Computed values

Formula  Case  Theory  Remark  Result
Si(100)-(2×1), with one Cl on each dimer atom  reaction Cl* + SiH4 → H* + SiH3Cl, 1.18 nm² cell  r²SCAN+rVV10  this method missed its lab check on barriers  energy barrier with respect to the adsorbed state 1.57 eV; apparent barrier (transition state vs. separated reactants) 1.44 eV
amorphous SiO2 with 4.1 OH per nm², carrying the product of O-H* + Mo(NtBu)2(NMe2)2 → O-Mo(NtBu)2(NMe2)* + HNMe2  reaction Mo(NtBu)2(NMe2)* + H2 → MoH(NtBu)2* + HNMe2, 1.45 nm² cell  optB88-vdW//r²SCAN+rVV10  not checked against measurements; one patch of a glass that a learned potential made; the slab has a lower form  energy barrier with respect to the adsorbed state 1.30 eV; apparent barrier (transition state vs. separated reactants) 1.20 eV; ΔE$_{rxn}$ (separated reactants → adsorbed products) -0.14 eV; reaction energy between isolated reactants and isolated products 0.93 eV; ΔE$_{des}$ (gaseous product) 1.07 eV